{"compound": "MgBeZnSe3", "space_group": "P3m1", "method": "PBEsol", "elastic stiffness coefficient c13 [GPa]": 37.59, "elastic stiffness coefficient c33 [GPa]": 125.9, "elastic stiffness coefficient c44 [GPa]": 17.40, "Voigt-Reuss-Hill Poisson ratio ν_VRH": 0.325, "longitudinal sound speed in the polycrystalline material [km s⁻¹]": 4.651, "transverse elastic wave velocity in the polycrystal [km s⁻¹]": 2.368}
{"compound": "SrSc2TiO6", "space_group": "P-3m1", "method": "PBEsol", "heat of formation [eV per atom]": -3.13}
{"compound": "Ti2C", "space_group": "P-31m", "method": "PBEsol", "remark": "doubtful", "phonon contribution to the basal-plane electrical resistivity at 300 K [μΩ cm]": 153.9, "phonon-limited resistivity along the c axis at 300 K [μΩ cm]": 170.2, "electron-phonon coupling parameter": 1.224, "electron mean free path at 300 K [nm]": 1.459}
{"compound": "CrC", "space_group": "Cmcm", "system": "on the lattice of CrB", "method": "PBEsol", "lowest zone-center optical phonon frequency (negative if imaginary) [cm^-1]": -125.7}